rev-vdW-DF2 gives CHC on CO/Rh(111) at a precoverage of 4.0 CO/nm² (cell cross-section 1.01 nm^2) a nearest-neighbour C_ads–Rh_surf distance of 1.93 Å, an intramolecular C–C bond length of the adsorbed species of 1.38 Å and a C–H bond distance in the adsorbate of 1.09 Å.